DFT results

When KTaO3(110) on top of BaSnO3(110), coincidence cell 2 is calculated with r2SCAN+rVV10, the work of separation is 3.11 J/m², the shortest distance across is 1.98 Å and the interface dipole is 0.335 eV.

When a film of ZnCN2(110) on CoAsS(120) is calculated with r2SCAN+rVV10 with HSE06 band edges, the valence offset (film less substrate) is -0.826 eV and the conduction offset (film less substrate) is 2.31 eV.

We ran r2SCAN+rVV10 on PbS(110) on top of Bi2O2Se(103) and found that its work of separation is 0.684 J/m², its shortest distance across is 2.34 Å and its interface dipole is -0.128 eV.

When ScSi on top of BAs(001) is calculated with r2SCAN, the interface energy is 0.461 J/m².

We ran r2SCAN+rVV10 with HSE06 band edges on a film of SnWO4(010) on GaP(110) and found that its valence offset (film less substrate) is -0.362 eV and its conduction offset (film less substrate) is -0.797 eV.

When an Au(111) contact on LiNbO3(11-20) is calculated with r2SCAN+rVV10 with HSE06 band edges (remark: this method failed a lab check: a barrier's change between two metals on one substrate), the electron barrier is 1.20 eV and the hole barrier is 3.84 eV.

We ran derived from HSE06 and from an estimate of the branch point (r2SCAN) on CdZnOS in Pca21 and found that its shifted height of the branch point above the conduction-band bottom is -0.10 eV.

When CoPt(001) on top of SrO(100) is calculated with r2SCAN+rVV10, the shortest distance across is 2.28 Å and the interface dipole is 2.67 eV.

We ran HSE06+SOC on In0.5Al0.1875Ga0.3125As/Al0.125Ga0.875As0.0625Sb0.9375 on InP(001) and found that its electron barrier from the first layer into the second is 0.661 eV, its hole barrier from the first layer into the second is -0.832 eV, its calculated first layer's gap is 0.931 eV and its calculated second layer's gap is 0.760 eV.

When In4GaN5 in Cmc21 is calculated with HSE06, the least vertical distance from the electrons' band to the next, near its edge, in HSE06, up to 5 eV is 2.96 eV.

When a film of Sr3Ti2O7(001) on SrCN2(01-12) is calculated with r2SCAN+rVV10 with HSE06 band edges, the valence offset (film less substrate) is -0.283 eV and the conduction offset (film less substrate) is -1.24 eV.

When V3Re4Co in Im-3m is calculated with r2SCAN, the largest atomic moment is 1.81 μB, the magnetisation is 0.25 T, the size of the spin polarisation at Fermi level is 29 % and the lead of parallel spins over the best other order is 25 meV per magnetic atom.

We ran r2SCAN on Fe5Co4Al in P4/mmm and found that its density is 7.85 g/cm³, its energy above competing phases is 14 meV/atom, its cohesive energy is 4.82 eV/atom and its states at Fermi level is 0.32 per eV per atom.

When Fm-3m CaF2(110) on R-3c NdAlO3(10-14) is calculated with r2SCAN+rVV10, the work of separation is 1.05 J/m², the shortest distance across is 2.25 Å and the interface dipole is -1.95 eV.

When the junction between InAsP (P fraction 0.6875) and Si0.125Ge0.75Sn0.125, strained to In0.875Ga0.125P (110) is calculated with HSE06+SOC, the hole barrier from the first layer into the second is -0.744 eV, the calculated first layer's gap is 1.06 eV and the calculated second layer's gap is 0.296 eV.

We ran r2SCAN+rVV10 on Fm-3m MgO(100) on F-43m GaN(100) and found that its work of separation is 1.33 J/m², its shortest distance across is 1.91 Å and its interface dipole is -1.23 eV.

When Nb3Al2C(100) on top of IrO2(110) is calculated with r2SCAN+rVV10, the work of separation is 4.30 J/m², the shortest distance across is 1.88 Å and the contact potential is -2.06 eV.

When Si(111) on top of cubic C(111) is calculated with r2SCAN+rVV10, the shortest distance across is 1.95 Å.

We ran r2SCAN+rVV10 with HSE06 band edges on a film of SrTiO3(110) on InGaP2(100) [zincblende (110)] and found that its valence offset (film less substrate) is -3.09 eV and its conduction offset (film less substrate) is -1.53 eV.

When RbF(100) on top of Ca3WO6(10-1), coincidence cell 2 is calculated with r2SCAN+rVV10, the work of separation is 0.649 J/m², the shortest distance across is 2.28 Å and the interface dipole is -2.71 eV.

When a (310) slab of Y2InGe2 in P4/mbm is calculated with r2SCAN, the work function is 3.54 eV.

We ran r2SCAN+rVV10 on Sr2Nb5O9(001) on top of SrHfO3(010) and found that its shortest distance across is 2.07 Å and its interface dipole is -0.313 eV.

We ran r2SCAN+rVV10 with HSE06 band edges on single-layer HfS2 on a W(111) electrode (remark: the sheet didn't stay whole; this method failed a lab check: a barrier's change between two contacts, against spectra) and found that its electron barrier is 0.346 eV and its hole barrier is 1.71 eV.

When Cu2GaAlO4 in P2/m is calculated with r2SCAN, the bulk modulus is 182 GPa.

When a film of MgF2(100) on HgCdTe2(001) [zincblende (100)] is calculated with r2SCAN+rVV10 with HSE06 band edges, the valence offset (film less substrate) is -6.02 eV and the conduction offset (film less substrate) is 3.18 eV.

We ran r2SCAN+rVV10 with HSE06 band edges on a film of Sb2Te3(0001) on TlInS2(0001) and found that its valence offset (film less substrate) is -0.216 eV and its conduction offset (film less substrate) is -0.788 eV.

When amorphous Ti0.6P0.4O2.2 on GaN is calculated with dielectric-dependent PBE0 (remark: a learned potential made the glass), the calculated insulator gap is 5.92 eV.

When bilayer PdS2 is calculated with r2SCAN+rVV10, the normal stiffness is 80.6 GPa/nm, the shear stiffness is 23.1 GPa/nm and the gap between the layers' outermost nuclei is 2.51 Å.

When Pca21 ZrO2(100) on Fm-3m BaTe(100) is calculated with r2SCAN+rVV10, the work of separation is 0.785 J/m², the shortest distance across is 2.81 Å and the interface dipole is 0.972 eV.

We ran r2SCAN+rVV10 on hexagonal BN(0001) on top of MnPS3(001) and found that its work of separation is 0.307 J/m², its shortest distance across is 3.42 Å and its interface dipole is -0.0926 eV.

We ran r2SCAN+rVV10 with HSE06 band edges on the interface between Pd(111) and NaTaO3(120) (orthorhombic perovskite structure) and found that its electron barrier is 1.04 eV.

When Fm-3m NaBr(100) on P4/nmm PrOCl(001) is calculated with r2SCAN+rVV10 with HSE06 band edges (remark: 4f levels left out), the valence offset (film less substrate) is 0.388 eV and the conduction offset (film less substrate) is -0.166 eV.